We ran r2SCAN shifted to the HSE06 gap on gallium niobate [C2/m] and found that its refractive index n (λ → ∞) is 2.01, its electronic dielectric constant is 4.05, its index of refraction n for 589 nm light is 2.06, its zero-frequency electronic birefringence Δn(0) is 0.069, its birefringence at 589 nm is 0.074 and its Abbe number (ν$_{d}$) is 33. We ran r2SCAN+U shifted to the HSE06 gap on NiAlCrO$_{4}$ [P4$_{1}$] and found that its refractive index n (λ → ∞) is 1.97, its electronic dielectric constant is 3.89, its index of refraction n for 589 nm light is 2.02, its zero-frequency electronic birefringence Δn(0) is 0.004, its birefringence at 589 nm is 0.006 and its Abbe number (ν$_{d}$) is 30. When KCa2BiCl8 [P2/m] is calculated with r2SCAN+rVV10 shifted to the HSE06 gap, the refractive index n (λ → ∞) is 1.80, the electronic dielectric constant is 3.23, the index of refraction n for 589 nm light is 1.84, the zero-frequency electronic birefringence Δn(0) is 0.021, the birefringence at 589 nm is 0.019 and the Abbe number (ν$_{d}$) is 25. We ran r2SCAN+rVV10 shifted to the HSE06 gap on C$_{10}$H$_{10}$K$_{2}$O$_{8}$S$_{2}$ [P2$_{1}$/c] and found that its refractive index n (λ → ∞) is 1.74, its electronic dielectric constant is 3.02, its index of refraction n for 589 nm light is 1.79, its zero-frequency electronic birefringence Δn(0) is 0.278, its birefringence at 589 nm is 0.331 and its Abbe number (ν$_{d}$) is 17. We ran r2SCAN+rVV10 shifted to the HSE06 gap on C2H2K2N8O5 [Pnna] and found that its refractive index n (λ → ∞) is 1.85, its electronic dielectric constant is 3.43, its index of refraction n for 589 nm light is 1.97, its zero-frequency electronic birefringence Δn(0) is 0.097, its birefringence at 589 nm is 0.138 and its direct optical absorption onset E$_{onset}$ at 1 μm⁻¹ is 2.56 eV. When Bi$_{2}$Si$_{2}$O$_{7}$ [C2/m] is calculated with r2SCAN shifted to the HSE06 gap with spin–orbit coupling, the refractive index n (λ → ∞) is 2.02, the electronic dielectric constant is 4.10, the index of refraction n for 589 nm light is 2.09, the zero-frequency electronic birefringence Δn(0) is 0.100, the birefringence at 589 nm is 0.107 and the Abbe number (ν$_{d}$) is 22. When K$_{2}$LaReO$_{6}$ [Fm-3m] is calculated with r2SCAN shifted to the HSE06 gap, the refractive index n (λ → ∞) is 2.12, the electronic dielectric constant is 4.51, the index of refraction n for 589 nm light is 2.23, the Abbe number (ν$_{d}$) is 13, the direct optical absorption onset E$_{onset}$ at 1 μm⁻¹ is 3.61 eV and the theoretical onset energy in excess of the band gap E$_{g}$ is 0.70 eV. When Tl$_{4}$NpS$_{4}$ [C2/m] is calculated with r2SCAN+rVV10 shifted to the HSE06 gap, the refractive index n (λ → ∞) is 2.80, the electronic dielectric constant is 7.82, the index of refraction n for 589 nm light is 3.19, the zero-frequency electronic birefringence Δn(0) is 0.050, the birefringence at 589 nm is 0.066 and the direct optical absorption onset E$_{onset}$ at 1 μm⁻¹ is 2.12 eV. When post-aragonite strontium carbonate is calculated with r2SCAN shifted to the HSE06 gap, the refractive index n (λ → ∞) is 1.71, the electronic dielectric constant is 2.93, the index of refraction n for 589 nm light is 1.73, the zero-frequency electronic birefringence Δn(0) is 0.178, the birefringence at 589 nm is 0.187 and the Abbe number (ν$_{d}$) is 64. In the lab, SrCO3 (aragonite type, Pnma) shows a refractive index of 1.62 (average over the principal directions). In the lab, SrCO3 (strontianite, Pnma) shows a size of the birefringence of 0.148 (at 589 nm, gamma minus alpha). We ran r2SCAN shifted to the HSE06 gap on sainfeldite (Ca$_{5}$(HAsO$_{4}$)$_{2}$(AsO$_{4}$)$_{2}$·4H$_{2}$O) and found that its refractive index n (λ → ∞) is 1.62, its electronic dielectric constant is 2.62, its index of refraction n for 589 nm light is 1.63, its zero-frequency electronic birefringence Δn(0) is 0.005, its birefringence at 589 nm is 0.005 and its Abbe number (ν$_{d}$) is 60. Experiment gives it a refractive index of 1.61 (sainfeldite, at 589 nm). When SrTmIO$_{6}$ [P-31c] is calculated with r2SCAN shifted to the HSE06 gap, the refractive index n (λ → ∞) is 1.77, the electronic dielectric constant is 3.13, the index of refraction n for 589 nm light is 1.79, the zero-frequency electronic birefringence Δn(0) is 0.064, the birefringence at 589 nm is 0.068 and the Abbe number (ν$_{d}$) is 47. When Li3AuO2 [P42/mnm] is calculated with r2SCAN shifted to the HSE06 gap, the refractive index n (λ → ∞) is 2.04, the electronic dielectric constant is 4.14, the index of refraction n for 589 nm light is 2.11, the zero-frequency electronic birefringence Δn(0) is 0.056, the birefringence at 589 nm is 0.054 and the Abbe number (ν$_{d}$) is 18.